Crystal	System	Method	Remark	lg θeq for molecular adsorption at 250 °C, with no reactions considered
amorphous HfO2 slab terminated by 6.7 F per nm²	HfCl4 adsorbed on a full inhibitor layer of aniline (bound by aniline → aniline*; 3.3 per nm²), less one molecule per cell,, 10 Pa gas pressure, 1.19 nm² cell	transition-state theory on optB88-vdW//r2SCAN+rVV10	not checked against measurements; it binds more strongly between the inhibitors; one patch of a glass that a learned potential made; the slab has a lower form; with estimated vibrations	-2.3